crystal	system	method	remark	electronic energy of the sextet relative to the quartet [eV]
gaseous VBr⁻	quartet, anion of: vanadium monobromide	B2GP-PLYP-D3(BJ)//ωB97X-D3(BJ)	a ground state's spin is unsure	0.26
gaseous NbH⁻	quartet, anion of: niobium monohydride	PBE0-D3(BJ)//ωB97X-D3(BJ)	a ground state's spin is unsure	-0.17